[RPBE//rev-vdW-DF2] Al(CH₃)₂Cl on the Al-terminated CuAl₂(001) slab (θ phase, initial Cu adatom density 21.9 per nm²), cell cross-section 1.46 nm^2 (remark: the same calculation in rev-vdW-DF2 missed its lab check on clean surfaces; the surface itself rearranges; the layer rearranges into a lower form than its reference; an adsorbed state may be short-lived; it may split as it lands; the layer has a lower arrangement that the search missed; the layer is metastable): adsorption energy (negative if bound) = -0.50 eV, change in adsorption energy from the clean surface (positive if weaker) = 0.07 eV